| formula | symmetry | system | method | result | expt. |
|---|---|---|---|---|---|
| marcasite FeS$_{2}$ | - | - | r2SCAN+rVV10 | average sound velocity v$_{m}$ 5.79 km/s; longitudinal sound velocity along the fastest direction 9.29 km/s; minimum sound velocity over all directions 4.65 km/s; characteristic acoustic impedance of the polycrystalline material 41.5 MRayl; minimum lattice thermal conductivity at 300 K (Cahill model) 1.39 W/(m K) | - |
| orthorhombic RhLi$_{3}$H$_{4}$ | Pmmm | - | r2SCAN meta-GGA | volume 8 Å³ per atom | - |
| monoclinic BiLi$_{5}$O$_{5}$ | C2/m | - | r2SCAN meta-GGA | volumetric mass density 4.65 g/cc; energy relative to competing phases 0 meV/atom; atomisation energy per atom 3.99 eV per atom | - |
| La3WN5 | I4/mcm | - | r2SCAN+rVV10 | ΔE$_{f}$ -1.5 eV per atom | - |
| Ir3Be2Si | P-3m1 | - | linear response in r2SCAN | λ 0.13 | - |
| MoO3·H2O | P21 | - | r2SCAN+D4 | volumetric mass density 3.79 g/cc; energy relative to competing phases -3 meV/atom | H2MoO4 (phase not stated): density 3.112 g/cm³ |
| KTlC4 | Immm | - | r2SCAN+rVV10, from the optical spectrum | conduction-electron plasma energy 4.79 eV | - |
| cubic Be$_{2}$RhNi | Fm$\bar{3}$m | - | DFT (PBEsol) | volume 10 Å³ per atom | - |
| cubic Cr$_{2}$O$_{3}$ | Ia$\bar{3}$ | - | r2SCAN+U | volumetric mass density 5.03 g/cc; energy relative to competing phases 65 meV/atom | Cr2O3 (eskolaite, R-3c): density 5.21 g/cm³ (298 K) |
| cubic Hf$_{4}$C$_{3}$N | Pm$\bar{3}$m | - | phonons alone in PBEsol, at 300 K | electron λ$_{mfp}$(300 K) 12.8 nm | - |
| TaVO5 | Pnma | - | r2SCAN meta-GGA | volumetric mass density 5.64 g/cc; energy relative to competing phases 29 meV/atom; atomisation energy per atom 6.64 eV per atom | - |
| Ir2FeAl | Fm-3m | - | r2SCAN meta-GGA | ΔE$_{f}$ -0.6 eV per atom | - |
| hexagonal BeS | P6$_{3}$mc | - | rev-vdW-DF2 | volume 14 Å³ per atom | - |
| tetragonal TaO$_{2}$F | P4/mmm | - | r2SCAN+rVV10 | min. optical phonon freq. -166 cm⁻¹; maximum phonon frequency ω$_{max}$ at Γ (with NAC) 945 cm⁻¹ | - |
| BaTlH3 | Pm-3m | - | r2SCAN+rVV10 | volumetric mass density 6.65 g/cc; energy relative to competing phases 365 meV/atom; atomisation energy per atom 2.35 eV per atom; density of states at the Fermi energy 0.24 per eV per atom | - |
| trigonal In$_{3}$Hf$_{4}$C$_{2}$Cl$_{2}$ | P$\bar{3}$m1 | wavelength: 633, thickness: 10 | r2SCAN+rVV10, from the optical spectrum | conduction-electron plasma energy 3.53 eV | - |